Computed values

With PBEsol + Boltzmann transport, we obtain for fcc Rh(100) with one adsorbed S atom per cell (116 Å² surface cell) (remark: the same calculation in r2SCAN missed its lab check) a diffuseness 1 - p of electron scattering (share of drift momentum lost, 0 if specular) of 0.559, an added resistivity times thickness per surface of a thick film of 3.75 μΩ cm nm, a diffuse-scattering cross-section per defect of 20.6 Å² and a rise in resistivity times thickness over the clean surface's, scaled to one defect per nm² of 1.38 μΩ cm nm.
Calculations on Cu-terminated θ-CuAl2(001) with a flat, clean surface (primitive surface cell) with PBEsol + Boltzmann transport (remark: the same calculation in r2SCAN missed its lab check on pure metals) yield a diffuseness 1 - p of electron scattering (share of drift momentum lost, 0 if specular) of 0.208, an added resistivity times thickness per surface of a thick film of 3.95 μΩ cm nm, a diffuseness 1 - p of electron scattering (share of drift momentum lost, 0 if specular) (before relaxation) of 0.205 and an added resistivity times thickness per surface of a thick film (if it were fully diffuse) of 18.98 μΩ cm nm.
Calculations on fcc Cu(110) with 0.75 ML of Cu adatoms on random lattice sites (mean of 2 samples, 108 Å² surface cell) with r²SCAN + Boltzmann transport (remark: this method missed its lab check) yield a diffuseness 1 - p of electron scattering (share of drift momentum lost, 0 if specular) of 0.270, an added resistivity times thickness per surface of a thick film (averaged over current directions) of 3.55 μΩ cm nm, an added resistivity times thickness per surface of a thick film (current along [1-10]) of 3.13 μΩ cm nm and an added resistivity times thickness per surface of a thick film (current along [001]) of 3.97 μΩ cm nm.
With PBEsol + Boltzmann transport, we obtain for fcc Ir(310) with a flat, clean surface (primitive surface cell) (remark: the same calculation in r2SCAN missed its lab check) a diffuseness 1 - p of electron scattering (share of drift momentum lost, 0 if specular) of 0.810, an added resistivity times thickness per surface of a thick film (averaged over current directions) of 5.96 μΩ cm nm, an added resistivity times thickness per surface of a thick film (current along [001]) of 5.96 μΩ cm nm, an added resistivity times thickness per surface of a thick film (current along [1-30]) of 5.97 μΩ cm nm, a diffuseness 1 - p of electron scattering (share of drift momentum lost, 0 if specular) (before relaxation) of 0.792 and an added resistivity times thickness per surface of a thick film (if it were fully diffuse) of 7.36 μΩ cm nm.
With LAK + Boltzmann transport, we obtain for annealed hcp Ru(11-20) surface with 7.5 randomly deposited O atoms per nm² (mean of 2 samples, 80 Å² surface cell) (remark: the same calculation in r2SCAN missed its lab check) a diffuseness 1 - p of electron scattering (share of drift momentum lost, 0 if specular) of 0.830, an added resistivity times thickness per surface of a thick film (averaged over current directions) of 6.37 μΩ cm nm, an added resistivity times thickness per surface of a thick film (current along [0001]) of 3.49 μΩ cm nm and an added resistivity times thickness per surface of a thick film (current along [1-100]) of 9.25 μΩ cm nm.
Calculations on bcc Mo(100) surface with one S adatom per surface cell (159 Å² surface cell) with r²SCAN + Boltzmann transport (remark: this method missed its lab check; the bare face reconstructs in this cell) yield a diffuseness 1 - p of electron scattering (share of drift momentum lost, 0 if specular) of 0.719, an added resistivity times thickness per surface of a thick film of 9.20 μΩ cm nm, a diffuse-scattering cross-section per defect of 13.6 Å² and a rise in resistivity times thickness over the clean surface's, scaled to one defect per nm² of 1.74 μΩ cm nm.
With r²SCAN + Boltzmann transport, we obtain for Si-terminated fluorite CoSi2(111) with one surface Co vacancy per cell (cut with its top layer 0.77 Å above the next (Co) layer, 147 Å² surface cell) (remark: this method missed its lab check on pure metals) a diffuseness 1 - p of electron scattering (share of drift momentum lost, 0 if specular) of 0.644, an added resistivity times thickness per surface of a thick film of 12.16 μΩ cm nm, a diffuse-scattering cross-section per defect of 48.5 Å² and a rise in resistivity times thickness over the clean surface's, scaled to one defect per nm² of 9.16 μΩ cm nm.
Calculations on bcc W(100) surface with one C adatom per surface cell (161 Å² surface cell) with LAK + Boltzmann transport (remark: the same calculation in r2SCAN missed its lab check; the bare face reconstructs in this cell) yield a diffuseness 1 - p of electron scattering (share of drift momentum lost, 0 if specular) of 0.652, an added resistivity times thickness per surface of a thick film of 14.96 μΩ cm nm, a diffuse-scattering cross-section per defect of 46.6 Å² and a rise in resistivity times thickness over the clean surface's, scaled to one defect per nm² of 10.69 μΩ cm nm.